atom of hydrogen bound to the aluminum-terminated (110) face of Al<sub>3</sub>Ta already covered with 8.6 oxygen atoms per square nanometer, surface cell area 1.4 nm² by rev-vdW-DF2 (remark: the layer rearranges into a lower form than its reference; an adsorbed state may be short-lived; the layer has a lower arrangement that the search missed; the search may have missed a lower arrangement of the layer) → nearest-neighbour H_ads–Ta_surf distance 1.87 Å, nearest-neighbour H_ads–Al_surf distance 1.98 Å